{"compound": "fluorinated monoclinic HfO₂(-111) surface (18.3 F/nm²)", "system": "surface F atom (bonded to 2 Hf; 0.3 Å below the adsorbate-free surface's top heavy atom; one of 2 alike) beside intact adsorbed TaCl5, areal coverage of 0.76 per square nanometer", "method": "r2SCAN on r2SCAN+rVV10 geometries", "remark": "the surface is metastable, as it has a lower form; partly dissociated, with a bond stretched by over 18%; a bond of the surface opens", "ground-state Bader charge of F [e]": -0.71, "q_Bader(F) with the core hole (hole charge included) [e]": 0.00, "peak-to-peak variation of the initial-state fluorine 1s shift among like atoms [eV]": 0.29}
{"compound": "AlN", "system": "Li atom occupying an Al lattice site complexed with a S atom occupying a N lattice site, minimum-energy configuration at every charge state", "method": "hybrid DFT (HSE06)", "remark": "not checked against measurements", "change in defect formation energy at -1.5% volumetric strain under hydrostatic deformation, charge state 0 [meV]": 254, "change in defect formation energy at +1.5% volumetric strain under hydrostatic deformation, charge state 0 [meV]": -257, "strain-induced shift in formation energy under -2% in-plane biaxial strain on (001), charge state q = 0 [meV]": 586, "strain-induced shift in formation energy under +2% in-plane biaxial strain on (001), charge state q = 0 [meV]": -614, "formation enthalpy change of the defect in charge state 0 with uniaxial loading along [100] to -1% strain, preferred orientation [meV]": 101, "formation enthalpy change of the defect in charge state 0 with uniaxial loading along [100] to +1% strain, preferred orientation [meV]": -117}
{"compound": "clean (0001) surface of cobalt", "system": "B atom (bonded to 3 Cl, and to 3 Co of the surface) of intact adsorbed BCl3, areal coverage of 1.19 per square nanometer", "method": "r2SCAN on r2SCAN+rVV10 geometries", "remark": "at best metastable, as a reacted form is lower", "ground-state Bader charge of B [e]": 1.24, "q_Bader(B) with the core hole (hole charge included) [e]": 0.06, "ΔN_Bader of the adsorbate (core-hole state minus ground state, overestimates charge transfer)": 0.98}
{"compound": "reaction IrCp(CO)2* → Ir(cyclo[CCHCHCHCH])(CO)2* + H* on Ir(111) precovered with 1.9 (Cp) per nm²", "system": "simulation cell of 1.61 nm² in the surface plane", "method": "rev-vdW-DF2", "remark": "the layer has a lower arrangement that the search missed", "transition-state C–H bond length for the bond being broken [Å]": 1.44, "magnitude of the imaginary frequency at the transition state in the rigid-slab approximation [cm-1]": 666, "net charge on the adsorbate at the saddle point (Bader partitioning) [e]": -0.47, "ZPE correction to the forward barrier [eV]": -0.14}
{"compound": "Ta₃N₅ glass", "system": "reaction Ta-N + HCl → Ta-Cl + H-N of one molecule with one Ta-N bond, isolated glass, no molecule, typical Ta–N bond 2.12 Å, attacked Ta with 6 N, leaving N bonded to 4 Ta, angles to the bond 88°, 99° and 171°", "method": "r2SCAN+rVV10", "remark": "a learned potential made the glass", "Bader atomic charge Q of the attacked tantalum centre [e]": 2.62, "QTAIM charge of the leaving N atom [e]": -1.54}
{"compound": "amorphous oxide with a metal composition of In:Ga:Zn = 4:1:1", "system": "O atom (bonded to 3 In and 1 Ga at 1.86 to 2.43 Å), quenched sample no. 6, free of defects", "method": "HSE06 on r2SCAN geometries", "remark": "such values missed their lab check; a learned potential made the glass; the sign means little, as η is near 1", "C_Q(¹⁷O) [MHz]": 2.79}
{"compound": "gallium zinc oxide (amorphous, 1 Ga per 5 Zn)", "system": "O atom (bonded to 1 Ga and 3 Zn; to 1 Ga and 2 Zn without the defect; 3.01 Å from the defect) at an O vacancy holding one H (charge -1; as H on metal; the missing O was bonded to 1 Ga and 2 Zn; nearest metals Ga at 1.5 Å, Zn at 1.5 Å, Zn at 1.9 Å, Zn at 3.1 Å and Zn at 3.2 Å)", "method": "DFT (r2SCAN)", "remark": "such values missed their lab check; a learned potential made the glass; it may ionize in a larger cell; metals trap two of the electrons, and in HSE06 such forms are almost never as stable as charge +1", "C_Q(¹⁷O) [MHz]": 2.61, "EFG asymmetry parameter η": 0.77}
{"compound": "gas-phase ligand-exchange reaction TaH₂Cl₃ + BH₃ → TaH₃Cl₂ + BH₂Cl", "method": "r2SCAN-D4//ωB97X-D3(BJ)", "remark": "not checked against measurements", "enthalpy of reaction at 298 K [kJ mol⁻¹]": 58.1}
{"compound": "V_N–H complex near the SiO₂/polar GaN interface", "system": "d = 5.9 Å into GaN, interface 2: N-polar GaN(000-1)/SiO₂", "method": "DFT (r2SCAN)", "remark": "one site in one model; a metastable level in HSE06; the same calculation in HSE06 missed its lab check", "Fermi level position above the GaN VBM where the stable charge state changes between +1 and 0 [eV]": 1.43}
{"compound": "clean (111) surface of palladium", "system": "C atom (bonded to 3 H and Si; one of 3 alike) of intact adsorbed SiMe3(NMe2), areal coverage of 0.95 per square nanometer", "method": "RPBE ΔSCF on r2SCAN+rVV10 geometries", "remark": "not checked against measurements", "core-level C 1s binding-energy shift (relative to C bonded to 3 H and Si in gaseous SiMe3(NMe2), after adding the adsorbate-free surface's work function) [eV]": -0.86}
{"compound": "the reaction CH3CH2OH* → CH2CH2OH* + H* on Ru(0001) precovered with 1.9 (MeCp) per nm²", "system": "1.59 nm² cell", "method": "rev-vdW-DF2", "remark": "this method missed its lab check on clean surfaces' barriers", "activation barrier relative to the adsorbed reactant [eV]": 0.92, "reverse activation barrier from the separately adsorbed products [eV]": 1.05}
{"compound": "C", "space_group": "No. 227", "system": "substitutional N atom complexed with a substitutional S atom, charge +2, spin 1/2, about C3v symmetry, nucleus: S with 3 C at 1.68 Å and 1 N at 1.98 Å, part of the defect, 1.98 Å from the atom with the most spin", "method": "PBEsol on HSE06 geometries", "remark": "the isotropic part lacks core polarization", "isotropic component of the sulfur-33 hyperfine interaction [MHz]": 208, "anisotropic ³³S hyperfine parameter b (A∥ = a + 2b) [MHz]": 41.1}
{"compound": "interstitial Ir in amorphous ZrSiO₄", "system": "q = +2, EF = Eg/2 above the VBM, average of the lowest-energy sites of all cells", "method": "r2SCAN+rVV10 on r2SCAN geometries", "remark": "not checked against measurements; a learned potential made the glass", "heat of solution relative to bulk Ir [eV]": 3.21, "solution energy with a gas-phase Ir atom as reference [eV]": -4.36}
{"compound": "indium gallium oxide (amorphous, 2 In per 1 Ga)", "system": "In atom (bonded to 5 O; 3.84 Å from the defect) at interstitial H (charge -1; as a hydroxyl; nearest metals Ga at 2.6 Å, In at 2.7 Å, In at 2.7 Å, In at 2.8 Å and Ga at 3.0 Å)", "method": "LAK on r2SCAN geometries", "remark": "such values missed their lab check, which had only other elements; a learned potential made the glass; it may ionize in a larger cell; metals trap two of the electrons, and in HSE06 such forms are almost never as stable as charge +1", "¹¹⁵In quadrupolar coupling constant C_Q [MHz]": -323}
{"compound": "first intermediate in the aqueous cleavage of the Si-H bond of SiH(GeH3)2-H (a cluster model of SiGe) by water (helped by NH3)", "system": "3 further explicit waters, etchant at 1 mol/L, associative path; at this point: adduct", "method": "ωB97M-V/SMD//B3LYP-D4", "WBI(Si–H_leaving)": 0.90, "IAO partial charge of the central Si [e]": 0.65, "intrinsic atomic orbital (IAO) charge of the departing hydrogen [e]": -0.17, "Wiberg index of the Si–O bond just formed": 0.44}
{"compound": "Fe/GaN(10-10) (single adatom, bare surface)", "method": "transition-state theory on rev-vdW-DF2 with r2SCAN+rVV10's prefactor", "remark": "the same calculation in r2SCAN+rVV10 missed its lab check on barriers; the adatom is metastable, as it's lower once it enters or rearranges the surface", "hopping rate per path in the second easiest direction at 25 °C [s⁻¹]": 4.4e-10, "hopping rate per path in the second easiest direction at 100 °C [s⁻¹]": 1.2e-05, "hopping rate per path in the second easiest direction at 250 °C [s⁻¹]": 1.5, "hopping rate per path in the second easiest direction at 400 °C [s⁻¹]": 950}